Compound	Symmetry	Theory	Result
La8P3NSe4	R-3m	r²SCAN+rVV10	ε2^inter(3 eV) 4.7; ε2^inter(5 eV) 7.2
C3H4BrCdN3S	P2_1/c	HSE	calculated bandgap energy 4.50 eV
Rh7Pt5	C2/m	r²SCAN	density of states at the Fermi energy including spin-orbit interaction 1.48 per eV per atom; binding energy per atom relative to free atoms (SOC included) 5.24 eV atom⁻¹
Pd3NiTi3As4	Pm	r²SCAN	distance between the nearest nickel and arsenic atoms 2.35 angstrom; distance between the nearest palladium and arsenic atoms 2.44 angstrom; distance between the nearest titanium and arsenic atoms 2.48 angstrom
GdGaO3 (gadolinium orthogallate)	R-3c	r²SCAN shifted to the HSE06 gap	direct-transition absorption onset at α = 1 × 10⁴ cm⁻¹ 5.85 eV; calculated offset of the absorption onset above the band gap 0.01 eV; direct-transition absorption onset at α = 10 × 10⁴ cm⁻¹ 5.96 eV; direct absorption coefficient at 589 nm 0.00 per μm; ideal solar cell efficiency for a 0.5 μm thick absorber with direct absorption only 0.0 %
MnScSn2Te5	Cmc21	r²SCAN+rVV10	Sn 5p electron count per atom (filled states) 2.0; Te 5s electron count per atom (filled states) 1.8; centre of gravity of the occupied Te 5s states with respect to the Fermi energy -10.86 eV; Te 5p electron count per atom (filled states) 4.5; centre of gravity of the occupied Te 5p states with respect to the Fermi energy -2.26 eV
SnHgBaS4	Pnn2	r²SCAN+rVV10	distance between the nearest tin and sulfur atoms 2.35 angstrom; distance between the nearest mercury and sulfur atoms 2.39 angstrom; distance between the nearest barium and sulfur atoms 3.21 angstrom
PtNi3Mo	P-1	r²SCAN	volume per atom 12.5 Å3/atom
In3Te4	C2/m	r²SCAN+rVV10	centre of gravity of the occupied Te 5p states with respect to the Fermi energy -2.70 eV
Sn4AgPd3Y2	P-4m2	r²SCAN	reflectivity (450 nm) 44 %; reflectivity (550 nm) 48 %; reflectivity (633 nm) 55 %; reflectivity (650 nm) 56 %
RhNiFe	Imm2	r²SCAN	absorptive part ε2 of the interband dielectric function averaged from 800 to 2500 nm 38
MoSr3O6	P1	r²SCAN	distance to the convex hull 0.0 meV/atom; crystal binding energy relative to isolated atoms 5.68 eV atom⁻¹; ρ 5.31 g/cm³
defect chalcopyrite mercury thiogallate	-	r²SCAN	me* (∥ ab) 0.20 m0; electron effective mass along [001] 0.29 m0
Pt4Fe	C2	r²SCAN	local magnetic moment on Fe 3.50 μ_B
CuIrRhTi	Pmmm	r²SCAN	incompressibility 240 GPa
ZnRb2F5	P4/mmm	r²SCAN	electron density-of-states effective mass 32 m0; effective density of states for electrons at T = 300 K 4.5e+21 per cm³; hole mass 2.3 m0; density-of-states mass md* for holes 5.5 m0; effective density of states in the valence band at 300 K 3.3e+20 per cm³; splitting between the top valence band and the next same-spin band 0.73 eV